Calculated properties

Formula  Space group  System  Theory  Remark  Result
YLu<sub>2</sub>AlN  No. 123  -  PBEsol  -  reflectance at 589 nm 56.87 %; refractive index at 589 nm 4.200; extinction coefficient at 589 nm 3.451; refractive index at 193 nm 1.230; extinction coefficient at 193 nm 1.633
Li<sub>5</sub>ReN<sub>4</sub>  No. 59  Mo dopant on a Re site (Mo<sub>Re</sub>), 1 in 4  PBEsol  -  reflectance at 589 nm 18.79 %; refractive index at 589 nm 2.530; extinction coefficient at 589 nm 0.016; refractive index at 193 nm 2.209; extinction coefficient at 193 nm 1.267
chalcopyrite ZnSiAs<sub>2</sub>  -  B dopant on a Si site (B<sub>Si</sub>), 1 in 8  r2SCAN  -  reflectance at 589 nm 31.73 %; refractive index at 589 nm 3.578; extinction coefficient at 589 nm 0.072; refractive index at 193 nm 1.544; extinction coefficient at 193 nm 2.625
ordered Mg<sub>1.75</sub>Cd<sub>0.25</sub>Si  No. 215  -  r2SCAN  -  reflectance at 589 nm 46.67 %; refractive index at 589 nm 5.287; extinction coefficient at 589 nm 0.362; refractive index at 193 nm 0.499; extinction coefficient at 193 nm 2.203
ZrV<sub>3</sub>N<sub>4</sub>  No. 221  -  r2SCAN  -  reflectance at 589 nm 60.95 %; refractive index at 589 nm 0.943; extinction coefficient at 589 nm 2.426; refractive index at 193 nm 1.987; extinction coefficient at 193 nm 1.991
ordered Cu<sub>2</sub>GeTe<sub>2.5</sub>Se<sub>0.5</sub>  No. 1  -  PBEsol  -  reflectance at 589 nm 38.57 %; refractive index at 589 nm 3.385; extinction coefficient at 589 nm 1.677; refractive index at 193 nm 1.605; extinction coefficient at 193 nm 2.348
Hf<sub>2</sub>Ti<sub>2</sub>P<sub>5</sub>  No. 12  -  TPSS  -  reflectance at 589 nm 47.35 %; refractive index at 589 nm 3.272; extinction coefficient at 589 nm 2.571; refractive index at 193 nm 1.587; extinction coefficient at 193 nm 2.181
ZrVN2  P4/mmm  -  PBEsol  doubtful: two programs disagree under PBEsol  reflectance at 589 nm 47.76 %; extinction coefficient at 589 nm 2.035
ordered Hf<sub>0.5</sub>Ti<sub>0.5</sub>N  No. 141  neutral vacant Hf site (Vac<sub>Hf</sub>), 32-atom cell  PBEsol  -  reflectance at 589 nm 34.51 %; refractive index at 589 nm 1.118; refractive index at 193 nm 2.211; extinction coefficient at 193 nm 1.736
Sc<sub>4</sub>NiPt<sub>3</sub>Cu<sub>4</sub>Sn<sub>4</sub>  No. 215  -  PBEsol  -  reflectance at 589 nm 55.79 %; extinction coefficient at 589 nm 3.222; refractive index at 193 nm 1.532; extinction coefficient at 193 nm 2.451
W<sub>4</sub>Ta<sub>7</sub>Mo<sub>5</sub>  No. 215  -  LDA  -  reflectance at 589 nm 55.97 %; refractive index at 589 nm 3.286; extinction coefficient at 589 nm 3.389; extinction coefficient at 193 nm 3.143
Ni<sub>2</sub>AuIn  No. 225  -  PBEsol  -  reflectance at 589 nm 47.35 %; refractive index at 589 nm 2.272; extinction coefficient at 589 nm 2.560; refractive index at 193 nm 1.453; extinction coefficient at 193 nm 2.036
delafossite AgAlO<sub>2</sub>  No. 166  Te dopant on an Ag site (Te<sub>Ag</sub>), 25% Te  MS2  -  reflectance at 589 nm 22.26 %; refractive index at 589 nm 2.776; extinction coefficient at 589 nm 0.158; refractive index at 193 nm 1.559; extinction coefficient at 193 nm 1.111
ordered Rb<sub>0.5</sub>Na<sub>2.5</sub>As  No. 156  -  LDA  -  reflectance at 589 nm 38.45 %; refractive index at 589 nm 3.163; extinction coefficient at 589 nm 1.796; refractive index at 193 nm 0.620; extinction coefficient at 193 nm 1.248
CuMoO<sub>4</sub>  No. 15  -  PBEsol  -  reflectance at 589 nm 27.18 %; refractive index at 589 nm 3.043; extinction coefficient at 589 nm 0.607; refractive index at 193 nm 2.038; extinction coefficient at 193 nm 1.255
Ti<sub>3</sub>O<sub>4</sub>  No. 69  -  PBEsol  -  reflectance at 589 nm 79.99 %; refractive index at 589 nm 0.673; refractive index at 193 nm 2.538